Computed values

| compound | space group | case | theory | result |
|---|---|---|---|---|
| Cd1 Pb4 S1 Te4 | R3m, no. 160 | - | SCAN | calculated band gap 0.69 eV |
| CdZnSiO4 | Imma | - | MACE-MPA-0 (machine-learned potential) | shear modulus (Hill average) 49.41 GPa; Young's modulus (Hill average) 134.3 GPa; highest zone-centre vibration of the computed cell 771.5 cm⁻¹; Poisson's ratio (Hill average) 0.359; longitudinal speed of sound in a polycrystal 6.260 km/s; transverse speed of sound in a polycrystal 2.935 km/s |
| Br1 P1 Pb1 Sn1 | P2/m, no. 10 | - | LDA | formation energy -0.51 eV per atom |
| Co1 Ge1 Ni1 Si1(100) slab | P21, no. 4 | 4.6 Å film | PBEsol | work function 4.86 eV |